DFT results

When lonsdaleite (carbon) (P6₃/mmc) is calculated with r2SCAN meta-GGA, the elastic stiffness c44 is 485.9 GPa, the maximum phonon frequency at Γ (simulation cell) is 1328 cm-1, the Hill-averaged Poisson ratio is 0.064, the v_L (polycrystal) is 18.39 km s⁻¹, the polycrystalline transverse sound velocity is 12.55 km s⁻¹ and the θ_D from elastic constants is 2283 K. Measurements on C (cubic, Fd-3m) find a transverse speed of sound of 12.304 km/s (0 K). Measurements on C (diamond, Fd-3m) find a Poisson's ratio of 0.07 (298 K), a longitudinal speed of sound of 18000 m/s and a Debye temperature of 1860 K (approximate). When PbMg3TeSSe2 (Cm) is calculated with r2SCAN meta-GGA, the volumetric mass density is 4.268 g/cm3, the mean nearest-neighbour distance is 2.595 angstrom, the unit-cell edge length a is 8.426 angstrom, the length of lattice vector b is 8.855 angstrom, the c-axis length is 6.285 angstrom and the interaxial angle β in the conventional cell is 97.28 degrees. We ran N12 on RhCu5 (P2/m) and found that its calculated energy band gap is 0.00 eV. When MgSrO₂ (P3₁21) is calculated with r2SCAN+D3(BJ)-ATM (remark: without LO-TO splitting), the ω_max(Γ) is 668 cm-1.